SmSI-type HfNCl
functional: r2SCAN+rVV10
mean force-constant self-term for Hf: 341 N/m
mean force-constant self-term for N: 297 N/m
mean force-constant self-term for Cl: 84 N/m